Simulation summary

[r2SCAN] In-Ga-Zn oxide (amorphous, 5:1:3 metal atomic ratio), O atom (bonded to 3 In; 3.32 Å from the defect) at an O vacancy holding two H (charge 0; as two H on metals; the missing O was bonded to 3 In and 1 Zn; nearest metals In at 2.0 Å, In at 2.5 Å, Zn at 2.5 Å, In at 2.7 Å and In at 2.8 Å) (remark: not checked against measurements; a learned potential made the glass; includes a lasting rearrangement of the glass; with the core hole its sign may differ): initial-state O 1s binding-energy shift (relative to its element's mean in the defect-free film) = -0.22 eV, initial-state O 1s binding-energy shift (relative to the same atom without the defect) = 0.16 eV
[r2SCAN+rVV10//rev-vdW-DF2] HI adsorbed on the Al/Ni-terminated NiAl(110) surface (remark: the same calculation in rev-vdW-DF2 missed its lab check; some starts fell apart, so it may be short-lived): adsorption energy (negative if bound) = -0.37 eV
[RPBE] bcc Mo(110) / Pnma Ru2Si(010) junction, stacking from bottom to top, 11:2 coincidence cell, strain ≤ 0.4%, close-packed rows rotated by 6° from one crystal to the next (remark: the same calculation in r2SCAN missed its lab check; an idealized interface): work of adhesion (between the lower Mo and the upper Ru2Si) = 3.85 J/m²
[r2SCAN] ZnTe (space group F-43m), perfect 60° dislocation, Burgers vector 1/2⟨110⟩, line along ⟨110⟩, glide plane (111), lowest core structure found, dipole array with cores 20 Å apart (remark: not checked against measurements): shortest Zn-Te bond (at the Te core) = 2.58 Å, longest Zn-Te bond (at the Te core) = 2.87 Å
[PBEsol] wurtzite Al0.83Sc0.17N with Lu on 2.08% of the cation sites, stress-free, one quasi-random Al39Sc8LuN48 cell, uniform polarization reversal through the layered hexagonal structure (remark: not checked against measurements): switching barrier = 114.4 meV per formula unit, energy of the reversed state relative to the start, with the dopants left in place = 1.0 meV per formula unit, spontaneous polarization (half the charge switched along c) = 121.6 μC/cm²
[r2SCAN+rVV10] Mo monomer on bare RuAl(110) (remark: this method missed its lab check on barriers; the slab's magnetism may be an artefact): hopping diffusion barrier in the easiest direction = 1.309 eV
[rev-vdW-DF2] the reaction CH3N(C)CH2* → CH3N(C)CH* + H* on W(110) (remark: this method missed its lab check): activation barrier from the adsorbed reactant = 0.45 eV
[PBE0-D3(BJ) on r2SCAN+rVV10 geometries] borosilicate glass with four B to 15 Si (modelled as Si30B8O72), reaction B-O + H2O → B-OH + H-O of one molecule with one B-O bond, at the bond with the lowest transition state found (remark: barely checked against measurements; the glass is a bond-switching model; probably about 0.2 eV too low, to judge by coupled cluster on molecules): activation barrier (from the molecule's lowest state beside the bond) = 0.84 eV
[LDA] w-AlN with Zn at 6.25% of the metal sites and charge-balancing vacancies at 2.08% of the N sites, single-domain, fully relaxed Al45Zn3N47 supercell, one special quasi-random structure (remark: not checked against measurements): piezoelectric constant e33 = 1.70 C/m², piezoelectric constant e31 = -0.61 C/m², piezoelectric constant e15 = -0.36 C/m², piezoelectric constant e31,f of a clamped film = -1.16 C/m²
[harmonic transition-state theory on optB88-vdW//rev-vdW-DF2] CH3CH* + O* → CH2CH* + OH* step on the (321) surface of Mo (remark: the same calculation in rev-vdW-DF2 missed its lab check on barriers): log10 of the forward rate constant in s⁻¹ (200 °C, per site at unit coverages) = 2.4, log10 of the forward rate constant in s⁻¹ (300 °C, per site at unit coverages) = 4.2, log10 of the forward rate constant in s⁻¹ (400 °C, per site at unit coverages) = 5.5, log10 of the backward rate constant in s⁻¹ (300 °C, per site at unit coverages) = 4.3
[r2SCAN] quartz (SiO2) (space group P3221), Zn_Si, spin magnetic moments of 2 and 1 μB in charge states +2 and +1, respectively (remark: it has rearranged away from the named sites; the same atoms are lower as another defect; the spin is unsure; one charge would lose its carrier to a band; this method missed its lab check): transition level above valence band (+2/+1) = -0.72 eV, transition level below conduction band (+2/+1) = 7.32 eV
[HSE06 band edges on the r2SCAN+rVV10 line-up] short-circuited Mo(110)/Pca2_1-Hf0.5Zr0.5O2(001)/Mo(110) heterostructure, ordered-alloy slab of 8 cation planes, bcc Mo strained to fit the slab, abrupt single-domain approximation, all terminating cations at the upper interface exchanged for Y with 1/2 O taken out there for each, upward polarization with respect to cubic fluorite (remark: this method missed its lab check): electron barrier (interface that the polarization points away from) = 1.91 eV, electron barrier (interface that the polarization points toward) = 1.28 eV, hole barrier (interface that the polarization points away from) = 3.83 eV, hole barrier (interface that the polarization points toward) = 4.46 eV
[r2SCAN+rVV10] wurtzite AlN co-doped with Zn (16.7% of cation sites) and V (8.33% of cation sites), fully relaxed, single Al36Zn8V4N48 SQS (remark: the gap is narrow, which makes responses unsure): longitudinal sound speed along c at open circuit = 9.67 km/s
[rev-vdW-DF2] CH3CH2CH2CH2* → CH3CH2CH2CH* + H* on Al/Ir-terminated IrAl(110): C-H distance in the transition state (breaking bond) = 1.58 Å, magnitude of the transition state's imaginary frequency (rigid slab) = 673 cm-1, net Bader charge on the adsorbate in the transition state = -0.21 e, zero-point correction to the forward barrier = -0.11 eV
[r2SCAN] monoclinic ZnGaInO4 (space group P2/m), Mn_Ga, cation-ordered cell, M = 3 μB at charge +1, M = 4 μB at charge 0 (remark: this method missed its lab check): transition level above valence band (+1/0) = 0.71 eV, transition level below conduction band (+1/0) = 1.08 eV
[RPBE on rescaled r2SCAN geometries] MoSi2 (space group I4/mmm), free-standing 1.02 nm diameter [001] nanowire, 48 atoms per repeat, as Mo16Si32 (remark: this method missed its lab check on elements' work functions): work function = 4.21 eV
[LAK on r2SCAN geometries] amorphous Ga-Zn oxide (Ga:Zn = 5:1), Ga atom (bonded to 5 O; 2.39 Å from the defect) at interstitial H (charge +1; as a hydroxyl; nearest metals Ga at 2.3 Å, Ga at 2.4 Å, Zn at 2.4 Å, Ga at 2.7 Å and Ga at 2.8 Å) (remark: such values missed their lab check; a learned potential made the glass): quadrupole coupling C_Q of ⁷¹Ga = -21.7 MHz
[r2SCAN on HSE06 geometries] AlN, P_N, charge +1, spin 1/2, about C3v symmetry, nucleus: Al with 3 N at 1.85 Å and 1 P at 2.42 Å, 2.42 Å from the atom with the most spin: quadrupole coupling eQVzz/h of ²⁷Al = 18.8 MHz, net spin on the atom (in its Voronoi cell) = 0.069 electrons
[B2GP-PLYP-D3(BJ)//ωB97X-D3(BJ)] dissociative electron attachment to gas-phase CdF2 yielding F⁻ and CdF (remark: not checked against measurements): thermochemical threshold energy at 0 K = 1.01 eV
[HSE06] beta-Si3N4 (space group P63/m), Cr_Si, spin magnetic moments of 1 and 2 μB in charge states +1 and 0, respectively: mass-weighted displacement ΔQ between the charge states (+1/0) = 0.84 amu^½ Å, largest displacement of an atom between the charge states (+1/0) = 0.08 Å
[PBEsol + Boltzmann transport with a constant mean free path] alpha-Ti3SiC2, geometry optimized at the r²SCAN level (remark: the same calculation in r2SCAN missed its lab check): apparent carrier density from the size of the mean Hall coefficient at 295 K = 4.34 ×10²² cm⁻³, Hall mobility at 295 K per nm of mean free path = 0.930 cm²/(V s)
[ωB97M-V//ωB97X-D3(BJ)] the gas-phase dissociation CuH(dmap)⁻ → CuH + dmap⁻, dmap: 1-dimethylamino-2-propoxo (remark: not checked against measurements): dissociation energy at 0 K = 2.60 eV
[PBEsol on r2SCAN geometries] amorphous SrTiO3 with one added Al atom, net charge +3, Fermi energy at midgap, cell average over ground-state sites (remark: not checked against measurements; a learned potential made the glass): solution energy (against bulk Al) = -3.84 eV, solution energy (against a free Al atom) = -7.64 eV
[r2SCAN ΔSCF] In-Ga-Zn oxide (amorphous, 2:2:1 metal atomic ratio), In atom (neighbours O at 2.06, 2.07, 2.14, 2.15, 2.37 and 2.45 Å; nearest metal Ga at 2.97 Å), quenched structure 6, no defects (remark: not checked against measurements; a learned potential made the glass): core-level In 3d binding-energy shift (relative to its element's mean in the defect-free film) = -0.08 eV
[scalar-relativistic CCSD(T)] isolated S⁰–Cu⁰ atom pair, lowest-energy electronic solution found, vs. two non-interacting atoms (remark: not checked against measurements): interaction energy (1.2 Å apart) = 21.84 eV, interaction energy (1.3 Å apart) = 12.74 eV, interaction energy (1.4 Å apart) = 6.719 eV, interaction energy (1.5 Å apart) = 2.784 eV, interaction energy (1.6 Å apart) = 0.287 eV, interaction energy (1.8 Å apart) = -2.105 eV
[ωB97X-D3(BJ)] gaseous SnMe3(dmae), name: (2-dimethylaminoethoxo)trimethyltin: largest C-Sn-N angle = 166 degrees, smallest C-Sn-O angle = 97 degrees, largest C-Sn-O angle = 112 degrees, N-Sn-O angle = 69 degrees
[r2SCAN+rVV10//rev-vdW-DF2] elementary step C2H4* → 2CH2* on the Ir(211) surface (remark: the same calculation in rev-vdW-DF2 missed its lab check): activation barrier from the adsorbed reactant = 1.05 eV, energy of the transition state relative to the gas-phase reactant = -1.22 eV
[r2SCAN] Cl substituting for Si at the coincidence interface of tetragonal WSi2(110) with N-terminated TiN(111), substituting on the most open Si site, one solute atom per 0.71 nm², matched at 4:9 surface cells, rotated by 0.2°, TiN strained by 1.2% and 0.4% (remark: not checked against measurements; an idealized interface, with no sites tried inside the TiN): segregation energy from a substitutional site in bulk WSi2 (negative if bound) = -3.14 eV
[LAK on r2SCAN geometries] Nb-doped InGaZnO4 (R3m, 6.25% of Zn sites, 7.7×10²⁰ cm⁻³), crystalline, separate Ga and Zn layers, periodic dopants (q = 0), undoped r2SCAN cell, w/o SOC (remark: the same calculation in HSE06 missed its lab check; dopant states pin the Fermi level, so the carrier count is an estimate): Fermi level above the valence band edge = 3.191 eV, rise of the absorption edge = 1.224 eV, optical effective mass of the electrons = 0.442 m_e, unscreened plasma energy = 1.82 eV
[r2SCAN+rVV10] P42/nmc-phase ZrO2 whose cation sites are 6.25% Ca and whose O sites are 3.12% vacant, the vacancies compensating the dopant, epitaxially strained to the (111) plane of the polar phase at -2% biaxial strain, in its own lowest-energy orientation, single Zr30Ca2O62 SQS (remark: the tetragonal cell is distorted, and is tetragonal only on average): volume per cation site = 33.51 Å³, mean in-plane stress (positive if tensile) = -2.8 GPa
[r2SCAN+rVV10] bare TiN(100), reaction Ru(EtCp)(dmpd) → Ru(EtCp)* + dmpd* (Ru(EtCp)(dmpd) = (2,4-dimethylpentadienyl)(ethylcyclopentadienyl)ruthenium) at a full inhibitor layer of trimethoxy(propyl)silane (bound by Si(nPr)(OMe)3 → SiC5H13O2* + CH3O*; 1.7 per nm²), 1.78 nm² cell (remark: not checked against measurements; a structure isn't fully relaxed; from a constrained structure, not a true saddle): transition-state energy (relative to the separated reactants) = 4.53 eV, shift of the transition-state energy by the inhibitor (inhibited less uninhibited surface, each at its best site) = 4.44 eV
[r2SCAN + T-matrix and Boltzmann transport] 3C-SiC (space group F-43m), Se_C, net charge +1, 1 unpaired e⁻, 1E20 defects/cc, free-carrier scattering omitted (remark: this method missed its lab check on dopants that give free carriers; leaves out scattering by the defect's spin or reorientation; may not be converged in the phonon mesh; sensitive to a small gap between the defect's levels): lattice thermal conductivity at 300 K (with only the defect's mass change) = 230 W/(m K)